Computed values

At the GGA-PBEsol level, Ba2Hf3O9Sr in P-3m1 (remark: doubtful) shows a harmonic mean of the directional hole effective masses of 1.112 mₑ.